First-principles data

- beta-SrCN2: r2SCAN meta-GGA mean electron mass 0.59 m_e
- ZnInPS in P-421m: r2SCAN meta-GGA mean electron mass 0.14 m_e
- CuI in C2/m, monoclinic: r2SCAN meta-GGA mean electron mass 0.26 m_e; vs experimental value: CuI (F-43m): electron mass 0.33 m_e (weighted average over directions)
- AgFeNa2As2 in P-4m2, tetragonal: r2SCAN meta-GGA mean electron mass 2.53 m_e
- coesite (SiO2) in C2/c, monoclinic: r2SCAN meta-GGA mean electron mass 0.48 m_e; vs experimental value: SiO2 (amorphous): electron mass 0.5 m_e (film, tunnelling effective mass, thermally grown thin oxide, Fowler-Nordheim tunnelling)
- CrTlO3 in R3c, rhombohedral: r2SCAN+U+rVV10 mean electron mass 0.42 m_e
- Li5SbO5 in C2/m, monoclinic: r2SCAN meta-GGA mean electron mass 0.56 m_e
- GaGeP in Pmn2_1, orthorhombic: r2SCAN meta-GGA mean electron mass 0.25 m_e
- beta-ZrI2: r2SCAN meta-GGA mean electron mass 1.00 m_e
- PbZn(BO3)2 in R-3: r2SCAN meta-GGA mean electron mass 0.63 m_e
- ThCa2P2Br2 in R-3m, rhombohedral: HSE06 with spin-orbit coupling where it matters mean electron mass 0.66 m_e
- Sn4AuK3 in Pmmn, orthorhombic: r2SCAN+rVV10 mean electron mass 0.32 m_e